Simulation summary

a mean-field microkinetic model on rev-vdW-DF2 (worse than guessing on published processes) predicts that thermal ALD of Cu on Cu(111) from [Cu(Me-amd)]2, then AlH3(N(CH3)3) (doses: 10 Pa for 2 s then 100 Pa for 10 s, with 5 s purges, Me-amd: N,N'-dimethylacetamidinate) (remark: this model missed its lab check; the precursor already loosens a ligand as it lands; the model has no sink for the precursor's carbon, so any that stays limits growth; unlimited, CVD-like growth from an endless supply of gas, off the film's composition, with solid CuAl favoured; the co-reactant alone keeps depositing its own metal) has a net GPC (Cu, 200 °C) of 310 atoms/nm².